First-principles data

compound, space group, case, functional, remark, result
Rb2Ga2SeTe3, C2, -, r2SCAN, -, ρ_calc 4.431 g/cm³; ⟨dNN⟩ 2.760 Å; a 11.83 Å; unit-cell edge length b 7.979 Å; cell parameter along the c axis 7.827 Å; angle β between the conventional lattice vectors a and c 128.4 °
LiScSn2O6, R3, -, PBEsol, -, average electron effective mass 0.42 m0
AlBNP, "P3m1, No. 156", external pressure of 10 GPa, vdW-DF-cx, -, atomic volume 11.0 A^3/atom
Ag3Pt, "P4/mmm, No. 123", -, PET-OMat-S (machine-learned potential), -, atomic volume 17.1 A^3/atom
TlSrNaCl6, "P312, No. 149", -, mTASK, doubtful, harmonic mean of the directional hole effective masses 2.517 m0
Y3AsTe2, P-3m1, +0.75% biaxial strain in the (0001) plane, PET-OMat-S (machine-learned potential), -, lowest optical phonon frequency at Γ (imaginary shown as negative) 76.90 1/cm
Ga4PAs2Sb, "Pmm2, No. 25", -, PET-OMAD-S (machine-learned potential), -, atomic volume 23.3 A^3/atom
Hg5S4Te, I-4, -, r2SCAN, without LO-TO splitting, top zone-centre optical mode 269 1/cm
Lu8Si5C, "I-4, No. 82", -, PET-OMat-S (machine-learned potential), -, lowest optical phonon frequency at Γ (imaginary shown as negative) -28.94 1/cm
Ir4P4Te3S, "R3, No. 146", (0001)-plane biaxial strain: +1.5%, HSE06, without LO-TO splitting, top zone-centre optical mode 407 1/cm
Sr2ZnO3, Pnma, -, LDA, doubtful: it includes the strain energy of another functional's geometry, formation energy -2.78 eV atom⁻¹
ZnCdMg2O4, "P-4m2, No. 115", -, r2SCAN, -, calculated energy gap 1.84 eV
Au4Mg2Se5S3, "P1, No. 1", -, r2SCAN, doubtful, harmonic mean of the directional hole effective masses 0.911 m0
InB3N4, Cm, -1% biaxial strain in the (001) plane, evGW@r2SCAN, -, calculated energy gap 1.71 eV
Sn3ZrS6Te2, "P3m1, No. 156", -, rVV10, without LO-TO splitting, top zone-centre optical mode 312 1/cm
NiPtSb2, P-3m1, -, r2SCAN, -, ρ_calc 10.88 g/cm³; ⟨dNN⟩ 2.649 Å; a 4.061 Å; cell parameter along the c axis 5.312 Å; Sb-site bond length averaged over the 6 nearest neighbours 2.696 Å
InCuNi2, "P4/mmm, No. 123", -, HSE06, -, atomic volume 13.1 A^3/atom
CoZr6Se2, "P-62m, No. 189", -, HSE06, -, density of states within about 0.2 eV of the Fermi energy 0.425 states/eV per atom
YN, "P63/mmc, No. 194", strained +1.5% in shear between [1-100] and [11-20], r2SCAN, -, strain energy Es 0.255 meV per atom; shear component of the stress tensor 0.319 GPa
AuNiTe, "F-43m, No. 216", -, PET-OMat-S (machine-learned potential), -, bulk modulus 97 GPa
Nb3TaCu4O12, "C2, No. 5", -, r2SCAN, -, calculated energy gap 1.34 eV
ordered LaP0.5As0.5, "R-3m, No. 166", -, PET-OMAD-S (machine-learned potential), -, atomic volume 28.0 A^3/atom
NbTiN, "P4/nmm, No. 129", -, PBEsol+DMFT, -, maximum dynamically screened moment of a d shell in the paramagnetic state 0.082 μB; highest instantaneous on-site magnetic moment of the d electrons 1.733 μB; quasiparticle mass enhancement 1.135
BeLiP, "P4/nmm, No. 129", uniaxially strained by +0.75% along [001], PBEsol, -, harmonic mean of the directional hole effective masses 0.354 m0; strain energy Es 0.176 meV per atom; uniaxial tensile stress (negative in compression) 0.815 GPa